Calculated properties

r2SCAN gives the Lu-Cd compound LuCd₂ in P6/mmm (r²SCAN geometry) (remark: the lattice has imaginary phonons at 295 K in one or more functionals) a (ρ₀λ)_a, constant mean free path of 13.2 ×10⁻¹⁶ Ω m², a c-axis ρ₀λ figure of merit in the constant-mean-free-path approximation of 7.57 ×10⁻¹⁶ Ω m² and a ρλ (constant λ, from direction-averaged σ) of 10.6 ×10⁻¹⁶ Ω m². r²SCAN+rVV10 gives the etch step (*O)2SnF2 + H2O(g) → (*O)SnF2(OH) + *OH (H2O breaking the Sn-O back bond; once the site has reacted with 1 HF; Sn in place of the reacting Si atom; the site also has a dative bond to *OH) on α-cristobalite SiO₂ cut along the (101) plane and hydroxylated to 4.9 Q³ Si–OH groups per nm² (lateral cell size: 1.63 nm²) (remark: the saddle covers only part of the step) a change in outward dipole moment per cell from the initial surface to the transition state of -0.03 e Å. RPBE//r²SCAN+rVV10 gives the reaction Zn* + TiF4(g) → [1 Ti in Zn's place, with 2 F adsorbed]* + ZnF2(g) at a top Zn atom (originally bonded to 3 O) on bare wurtzite ZnO(10-10) (1.34 nm² cell) (remark: not checked against measurements) an energy change of the conversion reaction of 0.26 eV. B2GP-PLYP-D3(BJ)//ωB97X-D3(BJ) predicts that the gas-phase EI fragmentation TiF₄(AsH₃) + e⁻ → [TiF₃(AsH₃)]⁺ + F + 2e⁻ (remark: not checked against measurements) has a thermodynamic threshold energy at 0 K of 12.79 eV. r²SCAN+rVV10//rev-vdW-DF2 predicts that the surface dissociation step CHNH₂* + * → CNH₂* + H* on N/Ti-terminated TiN(100) (remark: not checked against measurements) has a reaction energy relative to isolated adsorbed species, without coadsorbate interactions of 1.18 eV. r²SCAN ΔSCF on r²SCAN+rVV10 geometries predicts that a surface Zr atom (bonded to 6 O, and to N of the adsorbate; 1.2 Å below the adsorbate-free surface's top heavy atom) beside intact adsorbed SiMe3(NHSiMe3) on hydroxylated m-ZrO₂(-111) at a bridging OH coverage of 4.5 nm⁻² (θ = 0.75 nm⁻²) (remark: its lab check passed, but had no case like this; its calibration, in a metal, may not carry over; a bond of the surface opens; less sure for a transition metal in a compound) has a Zr 3d5/2 BE (vs. E_vac of the adsorbate-free surface, one-point calibration to experiment) of 186.35 eV. ωB97M-V//ωB97X-D3(BJ) predicts that the gas-phase dissociative electron attachment e⁻ + MoCl(OMe) → Mo(OMe) + Cl⁻ (remark: not checked against measurements) has a thermodynamic threshold energy at 0 K of 0.75 eV. rev-vdW-DF2 gives the reaction SiFI* → SiF* + I* on Si-terminated MnP-type RhSi(011) (axes b < a < c) a d_TS(Si-I), breaking bond of 3.63 angstrom, an imaginary frequency of the transition state (magnitude, rigid slab) of 139 1/cm, a net Bader charge on the adsorbate in the activated complex of 0.20 e and a ZPE correction to the forward barrier of -0.02 eV. r²SCAN on r²SCAN+rVV10 geometries gives one Ar atom in a-TiO₂ (remark: not checked against measurements; a learned potential made the glass; in some cells the gas only turns or shifts at the saddle, or the barrier is only a lower bound for its path, or a lower path may be missing, or what the saddle joins is unconfirmed, or the top is approximate, as no saddle converged) a median permeation barrier over 5 cells (highest point on the lowest-barrier path through the glass, relative to the free gas) of 4.34 eV and a diffusion energy barrier ΔE_diff (top of the easiest pathway through the glass, with the lowest-energy site as zero), median value for 5 cells of 3.25 eV. transition-state theory on RPBE predicts that a single Ru adatom on Co(0001) with W in a quarter of its top layer (remark: not checked against measurements; a lower route may have been missed; functionals disagree on its spin; the added element's arrangement is assumed) has a single-path hopping rate in the most favourable direction at 25 °C of 3.5e+08 s⁻¹, a single-path hopping rate in the most favourable direction at 100 °C of 2.1e+09 s⁻¹, a single-path hopping rate in the most favourable direction at 250 °C of 1.6e+10 s⁻¹ and a single-path hopping rate in the most favourable direction at 400 °C of 5.1e+10 s⁻¹. DD-r²SCAN predicts that an Au_Si-In_Si pair in diamond cubic elemental silicon in Fd-3m (spin-polarized, total moment 1 μB at charge state -1 and 0 μB at charge state -2) (remark: such values missed their lab check) has a ΔE_rel at q = -1, initial geometry q = -2 of 0.13 eV, a mean number of phonons emitted (Huang–Rhys factor) on relaxing in charge state -1 from the charge -2 geometry of 8.8, an effective phonon energy ħΩ in charge state -1, along the -1/-2 configuration coordinate of 14 meV, a ΔE_rel at q = -2, initial geometry q = -1 of 0.12 eV, a mean number of phonons emitted (Huang–Rhys factor) on relaxing in charge state -2 from the charge -1 geometry of 8.8 and an effective phonon energy ħΩ in charge state -2, along the -1/-2 configuration coordinate of 14 meV. r2SCAN gives missing O atom near the interface of amorphous HfO₂ with amorphous InGaZn₄O₇ (0.8 Å into the amorphous HfO2 from interface 2, total charge +2, reaction: H in the O vacancy + H on a nearby anion → the vacancy + H2) (remark: one path at one site in one model; the reactants have a lower arrangement; the products have a lower arrangement; only H's modes are counted, with one too many at the saddle; not checked against measurements) a forward-barrier shift from zero-point motion with hydrogen of -0.082 eV, a ZPE correction to E_a,fwd with D in place of H of -0.058 eV, a ZPE(transition state) − ZPE(final state) for hydrogen of -0.054 eV, a ZPE(transition state) − ZPE(final state) for deuterium of -0.038 eV, a change in reaction energy due to zero-point energy, for hydrogen of -0.028 eV and a ZPE correction to the reaction energy (D) of -0.020 eV. HSE06 on r²SCAN+rVV10 geometries gives polar orthorhombic (Pca21) HfO2 with Ce on 6.25% of the cation sites ((111) film at -2% biaxial strain, one quasi-random Hf30Ce2O64 cell, uniform polarization reversal through the tetragonal structure) (remark: the tetragonal structure is distorted) a calculated VBM–CBM gap (at the transition state) of 4.16 eV. r2SCAN predicts that an O atom (bonded to 3 Ga; to 1 In and 2 Ga without the defect; 2.37 Å from the defect) at an O vacancy holding two H (charge 0; as two H on metals; the missing O was bonded to 4 Ga; nearest metals Ga at 1.6 Å, Ga at 2.1 Å, Ga at 2.3 Å, Ga at 2.3 Å and Ga at 3.2 Å) in amorphous indium gallium oxide with an atomic In:Ga ratio of 1:2 (remark: not checked against measurements; a learned potential made the glass; with the core hole its sign may differ) has an initial-state contribution to the O 1s binding energy shift from the average over O atoms in the defect-free film of 0.06 eV and an initial-state oxygen 1s core-electron binding energy minus that of the same atom without the defect of 0.02 eV. r²SCAN+rVV10 gives S adsorbed on clean Ir(111), coverage 3.9 nm⁻² (in-plane supercell area: 0.76 nm2) (remark: from a provisional projection) an avg. ICOHP (Ir–Ir back bonds, intact), before modification, surface Ir binding 1 added S of -1.53 eV and a mean ICOHP of remaining iridium–iridium back bonds after the modification at surface Ir attached to 1 added S of -1.40 eV. r2SCAN predicts that B on Si's site in HfSiO4 in I41/amd (charge -1, D2d symmetry, local vibrational mode: the 3rd highest of 3, mostly of atoms other than the defect's B, in a phonon gap) has a fractional contribution to the mode's kinetic energy from the largest contributor of 4 oxygen atoms 1.51 Å from the defect's boron of 0.22, a fractional contribution to the mode's kinetic energy from the 2nd largest contributor of 4 oxygen atoms 1.51 Å from the defect's boron of 0.22, a fraction of the mode's kinetic energy on an O atom 1.51 Å from the defect's B (3rd largest fraction among 4 such atoms) of 0.22 and a mode kinetic energy fraction on the 4th largest contributor of the 4 O neighbours 1.51 Å from the defect's B of 0.22. HSE06 on r²SCAN geometries gives a Ga atom (bonded to 4 O; 3.25 Å from the defect) at interstitial H (charge -1; as H on metal; nearest metals Ga at 1.8 Å, In at 2.0 Å, Ga at 2.8 Å, Ga at 3.0 Å and Ga at 3.2 Å) in amorphous mixed oxide of indium, gallium and zinc in the atomic proportions 2:3:1 (remark: such values missed their lab check; a learned potential made the glass; usually not the lowest form at this charge) a ⁷¹Ga NMR quadrupolar coupling parameter C_Q of -12.2 MHz. a collision-limit estimate on r²SCAN-D4//PBE0-D3(BJ) gives the gas-phase reaction ZrCp2Me2 → ZrCpMe2 + Cp (remark: not checked against measurements) a log10 k_∞ (s⁻¹), upper bound, 200 °C of -22.6, a log10 k_∞ (s⁻¹), upper bound, 300 °C of -14.9 and a log10 k_∞ (s⁻¹), upper bound, 400 °C of -9.5. ωB97M-V//ωB97X-D3(BJ) predicts that gaseous Sn(NEtMe) (name: (ethylmethylamido)tin) (remark: not checked against measurements) has an IP_vert of 6.30 eV, an adiabatic ionization energy of 6.10 eV, a vertical electron affinity EA_v of 0.46 eV, an EA_adiab of 0.64 eV and a negative-ion vertical detachment energy of 0.89 eV. rev-vdW-DF2 gives an ordered monolayer of the thiol C7H8S (R-SH → RS* + ½ H2, R = benzyl) on bare Au(111) (3.92 molecules per nm², 2 per cell) (remark: this kind of calculation missed its lab check; without the metal adatoms that real thiolates bind; without the herringbone reconstruction) a monolayer thickness (top atom of the uncoated surface to top atom of the molecules, excluding H) of 6.4 angstrom. scalar-relativistic Hartree-Fock predicts that a single gas-phase pair of neutral F and As atoms (zero of energy at infinitely separated atoms, lowest electronic state obtained) (remark: not checked against measurements) has an energy relative to the separated atoms at R = 0.15 Å of 9936.1 eV, an energy relative to the separated atoms at R = 0.2 Å of 5704.1 eV, an energy relative to the separated atoms at R = 0.25 Å of 3660.6 eV, an energy relative to the separated atoms at R = 0.3 Å of 2423.9 eV, an energy relative to the separated atoms at R = 0.35 Å of 1640.2 eV and an energy relative to the separated atoms at R = 0.4 Å of 1143.9 eV. r²SCAN molecular dynamics gives one impact of a neutral 15 eV Ar atom on fluorinated m-HfO₂(-111) (18.3 F/nm²) (incident along the normal, aimed at a point 0.1 Å from the middle of the widest gap between the top atoms, on a line that passes 1.73 Å from F 1.0 Å above the top and 1.85 Å from F 0.3 Å above the top, slab at 0 K, depths below the host's highest atom, negative above it) (remark: one trajectory, not a mean) a distance from the projectile to the nearest atom at 51.5 fs of 2.10 angstrom, a distance from the projectile to the nearest atom at 64.5 fs of 2.26 angstrom, a distance from the projectile to the nearest atom at 77.5 fs of 2.76 angstrom, a distance from the projectile to the nearest atom at 90.4 fs of 3.16 angstrom and a distance from the projectile to the nearest atom at 103.3 fs of 3.50 angstrom. RPBE//rev-vdW-DF2 predicts that CCCHCHCCHO* + O* → CCCHCHCCO* + OH* on Mo(111) has an energy barrier measured from the isolated adsorbed reactants of 0.97 eV. HSE06 gives polar orthorhombic (Pca21) HfO₂ with Pb on 9.38% of the cation sites and compensating vacancies on 4.69% of the O sites (fully relaxed, one Hf₂₉Pb₃O₆₁ special quasirandom structure (SQS), single-domain, x_1 along the long axis and x_3 along P, with P referenced to fluorite) (remark: not checked against measurements) a d33 of -1.9 pm/V, a d31 of -6.7 pm/V, a d32 of -3.7 pm/V, a d15 of -7.7 pm/V, a d24 of 4.5 pm/V and a film piezoelectric modulus d33,f under substrate clamping, along c of -4.38 pm/V.